DFT results

When the AlN(10-10) [P6_3mc]/CaGa2As2(10-14) [R-3m] heterointerface is calculated with r²SCAN+rVV10 with HSE06 band edges, the VBO (AlN relative to CaGa2As2) is -3.40 eV and the CBO (AlN relative to CaGa2As2) is 1.84 eV. When the AlGaAs2(112) [P-4m2] [zincblende (110)]/ZnGeAs2(110) [I-42d] heterointerface, fit 2 is calculated with HSE (remark: not checked against measurements), the VBO (AlGaAs2 relative to ZnGeAs2) is -0.33 eV and the CBO (AlGaAs2 relative to ZnGeAs2) is 0.39 eV. When the OsAs2(101) [Pnnm]/InGaAs2(100) [P-4m2] [zincblende (110)] heterointerface is calculated with r²SCAN+rVV10 with HSE06 band edges, the VBO (OsAs2 relative to InGaAs2) is -0.14 eV and the CBO (OsAs2 relative to InGaAs2) is 0.55 eV. When the 4H SiC(10-10)/CaSO4(001) [Cmcm] heterointerface is calculated with r²SCAN+rVV10 with HSE06 band edges, the VBO (SiC relative to CaSO4) is 3.23 eV and the CBO (SiC relative to CaSO4) is -1.84 eV. When I-42d CdSnAs2(100) on F-43m CdS(100), fit 2 is calculated with r²SCAN+rVV10 (remark: not checked against measurements), the VBO (CdSnAs2 relative to CdS) is 0.89 eV and the CBO (CdSnAs2 relative to CdS) is -0.62 eV. We ran HSE on the CuInSe2(110) [I-42d]/InGaAs2(112) [P-4m2] [zincblende (110)] heterointerface, fit 2 (remark: not checked against measurements) and found that its VBO (CuInSe2 relative to InGaAs2) is -0.24 eV and its CBO (CuInSe2 relative to InGaAs2) is -0.09 eV. We ran r²SCAN+rVV10 with HSE06 band edges on the SrCu2O2(100) [I4_1/amd]/Rb2Se(111) [Fm-3m] heterointerface and found that its VBO (SrCu2O2 relative to Rb2Se) is 0.31 eV and its CBO (SrCu2O2 relative to Rb2Se) is 0.77 eV. When the ZnCr2O4(100) [Fd-3m]/Ba2NF(10-14) [R-3m] heterointerface is calculated with r²SCAN+rVV10 with HSE06 band edges, the VBO (ZnCr2O4 relative to Ba2NF) is -1.64 eV and the CBO (ZnCr2O4 relative to Ba2NF) is 0.78 eV. We ran r²SCAN+rVV10 with HSE06 band edges on Pmc21 ScAlN2(010) [wurtzite (10-10)] on P4/mmm K2PdCl4(111) and found that its VBO (ScAlN2 relative to K2PdCl4) is 1.96 eV and its CBO (ScAlN2 relative to K2PdCl4) is 3.12 eV. When P31c Si3N4(10-10) on Pnma Sb2S3(100) is calculated with r²SCAN+rVV10 with HSE06 band edges, the VBO (Si3N4 relative to Sb2S3) is -0.47 eV and the CBO (Si3N4 relative to Sb2S3) is 3.89 eV. We ran r²SCAN+rVV10 with HSE06 band edges on the BiO2(100) [C2/c]/LaInO3(110) [Pnma] heterointerface and found that its VBO (BiO2 relative to LaInO3) is 0.23 eV and its CBO (BiO2 relative to LaInO3) is -1.81 eV. When the GaP(110) [F-43m]/AlInP2(112) [P-4m2] [zincblende (110)] heterointerface, fit 2 is calculated with r²SCAN+rVV10 with dielectric-dependent hybrid r²SCAN band edges (remark: not checked against measurements), the VBO (GaP relative to AlInP2) is 0.18 eV and the CBO (GaP relative to AlInP2) is 0.11 eV.